DFT results

chalcopyrite CuGaS2 (space group I-42d), +1.5% biaxial strain in the (001) plane
functional: r2SCAN0
computed Eg (direct): 3.057 eV
experiment: unstrained CuGaS2 (chalcopyrite, I-42d): band gap 2.5 eV

HfN₂Zn (space group I4̄2d), +2.4% (001) biaxial strain
functional: QSGW
computed Eg (direct): 4.308 eV

GeSe₅Sr₄ (space group I4)
functional: HSE06
computed Eg (direct): 3.280 eV

ordered Hg₀.₂Zn₀.₈S₀.₄Se₀.₆ (space group R3m)
functional: r²SCAN
computed Eg (direct): 1.237 eV

AgO₂Rh (space group P6₃/mmc), lattice fixed to that of AuRhO₂
functional: LDA+U
computed Eg (direct): 0.718 eV

ordered In₀.₅Al₀.₅Bi (space group P4̄m2)
functional: HISS+SOC
remark: doubtful: the gap is so narrow that the bands may be crossed or inverted
computed Eg (direct): 0.098 eV

copper aluminium diselenide (CuAlSe₂) (space group P4₂/m), under biaxial strain of +2.25% in the (001) plane, other dimensions fixed
functional: r2SCAN+rVV10
computed Eg (direct): 3.052 eV
experiment: unstrained CuAlSe2 (chalcopyrite, I-42d): band gap 2.7 eV (direct)

Ba2ScBiO6 (space group R-3), +2% biaxial strain in the (0001) plane, other dimensions held
functional: M05-2X
computed Eg (direct): 6.528 eV

Ba2LaNbO6 (space group C2/m), -1% uniaxial strain along [100]
functional: HSE06
computed Eg (direct): 4.740 eV
strain energy: 0.825 meV/atom
uniaxial stress (tension positive): -1.651 GPa

1T-hafnium disulphide (space group P3̄m1), -3% strain applied along the [112̄0] axis
functional: QSGW
computed Eg (direct): 3.083 eV

full-Heusler AlFe₂Ta, under biaxial strain of +2.4% in the (110) plane, other dimensions fixed
functional: HSE06
computed Eg (direct): 1.615 eV

B₂PSb (space group R3m)
functional: PBE0
computed Eg (direct): 2.906 eV

RbSbZn (space group P6₃/mmc)
functional: r²SCAN
computed Eg (direct): 0.886 eV

Be₄OTe₃ (space group P4̄3m)
functional: r2SCAN+rVV10
remark: doubtful: the gap is so narrow that the bands may be crossed or inverted
computed Eg (direct): 0.139 eV

antifluorite dirubidium telluride
functional: DD-r2SCANH
computed Eg (direct): 3.838 eV

InSe₃Y (space group P3m1)
functional: PBE0
computed Eg (direct): 2.148 eV